First-principles data

r²SCAN run on orthorhombic AlB2CoMn in Amm2, No. 38 finished: ωp = 3.02 eV, √⟨v_F²⟩ = 2.61 ×10⁵ m/s, ρλ = 14.7 ×10⁻¹⁶ Ω m², minimum plasma energy ħω_p = 2.39 eV, Drude plasma energy (maximum over directions) = 3.86 eV, best-axis ρλ = 9.49 ×10⁻¹⁶ Ω m²
r²SCAN run on CaY3Ru in P21/m finished: saturation magnetic polarisation Js = 0.025 T, spin polarization P at the Fermi energy = 10 %